DFT results

1. AlB2-type niobium diboride (#191): r2SCAN meta-GGA density of states within about 0.4 eV of the Fermi level 0.334 states/eV per atom
2. GaMgO₄V (#74), substitutional Mn on the vanadium site (Mn_V), 1 in 4: optPBE-vdW (remark: doubtful: it includes the strain energy of another functional's geometry) substitution energy 1.7 eV
3. Cr₃MoTi₂ (#123): r2SCAN meta-GGA (remark: doubtful: a missing or small moment may come from starting with too little spin, or none) volume 14 Å³ per atom
4. AlCuW (#151), (112̄0)-oriented surface, 8.8 Å film: r2SCAN meta-GGA mean distance to the nearest neighbour 2.568 Å, distance between the film's outermost nuclei 7.778 Å, shortest distance between two atoms 2.517 Å
5. Ge₂Ru₂Y (#139), substitutional As on the Ge site (As_Ge), 1 in 10: r2SCAN meta-GGA lattice constant a 4.234 Å, lattice constant c 9.826 Å, mean distance from the doped site to its 5 nearest neighbours 2.437 Å, change in volume per atom -0.134 %
6. MoS₃SeTa (#164), neutral vacant Se site (Va_Se), 36-atom cell, from the pure elements: r2SCAN+SOC (remark: doubtful: it includes the strain energy of another functional's geometry) formation energy 2.2 eV
7. AuLaS₂ (#166), (101̄0)-oriented surface, 7.7 Å film: HSE06 hybrid DFT electron affinity 4.0 eV
8. CuScZr₄ (#123), (110)-oriented surface, 8.9 Å film: HSE06 hybrid DFT calculated band gap 0.0 eV